DFT-PBEsol predicts that Cd2Pb2Sb3P [#5] has a mean distance from the Pb site to its 4 nearest neighbours of 2.845 Å.
DFT (r2SCAN) predicts that PbMg2Zn2SeTe4 [#8] has a mean distance from the Pb site to its 4 nearest neighbours of 3.176 Å.
DFT (r2SCAN) gives Cs2CaPb2Te4 [#12] a mean distance from the Pb site to its 4 nearest neighbours of 3.150 Å.
hybrid DFT (HSE06) gives Pb3Zn3S2Se4 [#8] a mean distance from the Pb site to its 4 nearest neighbours of 2.897 Å.
hybrid DFT (HSE06) predicts that PbTiGe2O7 [#5] has a mean distance from the Pb site to its 4 nearest neighbours of 2.411 Å.
hybrid DFT (HSE06) predicts that Mg2Pb2S2TeSe [Pm] has a mean distance from the Pb site to its 4 nearest neighbours of 2.997 Å.
DFT-PBEsol gives Cu2PbSeS2 [Cc] a mean distance from the Pb site to its 4 nearest neighbours of 2.680 Å.
DFT (r2SCAN) predicts that Pb5Si3Ge2 [Cm] has a mean distance from the Pb site to its 4 nearest neighbours of 2.860 Å.
DFT (r2SCAN) gives PbSi4C4Sn [Cm] a mean distance from the Pb site to its 4 nearest neighbours of 2.578 Å.
DFT (r2SCAN) gives PbGeSi3 [C2/m] a mean distance from the Pb site to its 4 nearest neighbours of 2.707 Å.
hybrid DFT (HSE06) gives BePbHgSe3 [Cm] a mean distance from the Pb site to its 4 nearest neighbours of 2.957 Å.
r²SCAN+rVV10 predicts that CuPbS3 [#11] (remark: doubtful: the cell's symmetry or starting geometry may have kept it from a lower structure) has a mean distance from the Pb site to its 4 nearest neighbours of 2.825 Å.
DFT-PBEsol gives Pb2Zn2Se3Te [#5] a mean distance from the Pb site to its 4 nearest neighbours of 2.987 Å.
r²SCAN+rVV10 predicts that PbAs [#12] has a mean distance from the Pb site to its 4 nearest neighbours of 2.960 Å.
DFT (r2SCAN) gives Cu2HgPbSeTe3 [Cm] a mean distance from the Pb site to its 4 nearest neighbours of 2.881 Å.
r²SCAN+D3(BJ) predicts that PbF4 [#15] has a mean distance from the Pb site to its 4 nearest neighbours of 2.171 Å.
DFT-PBEsol predicts that Cu2PbS3 [#9] has a mean distance from the Pb site to its 4 nearest neighbours of 2.641 Å.